melt-quenched amorphous InGaZnO4 (quench rate 3 K/ps), Ga atom (bonded to 5 O at 1.89 to 1.99 Å), defect-free, quenched sample 4
functional: HSE06 on r2SCAN geometries
remark: such values missed their lab check; a learned potential made the glass
⁷¹Ga QCC (C_Q): 15.4 MHz

non-crystalline Ga2O3, Ga atom (bonded to 4 O at 1.84 to 1.93 Å), defect-free, quenched sample 4
functional: r2SCAN
remark: such values missed their lab check; a learned potential made the glass
⁷¹Ga QCC (C_Q): -17.9 MHz
electric field gradient asymmetry parameter: 0.83

amorphous In-Ga-O with In:Ga = 1:2, Ga atom (bonded to 5 O; 2.21 Å from the defect) at interstitial H (charge -1; as H on metal; nearest metals Ga at 1.5 Å, Ga at 2.2 Å, Ga at 2.8 Å, Ga at 3.1 Å and Ga at 3.7 Å)
functional: r2SCAN
remark: such values missed their lab check; a learned potential made the glass; usually not the lowest form at this charge; includes a lasting rearrangement of the glass
⁷¹Ga QCC (C_Q): -23.6 MHz
electric field gradient asymmetry parameter: 0.17

amorphous mixed oxide of indium, gallium and zinc in the atomic proportions 2:1:2, Ga atom (bonded to 4 O at 1.78 to 1.86 Å), defect-free, quenched sample 4
functional: r2SCAN
remark: such values missed their lab check; a learned potential made the glass
⁷¹Ga QCC (C_Q): -15.6 MHz
electric field gradient asymmetry parameter: 0.86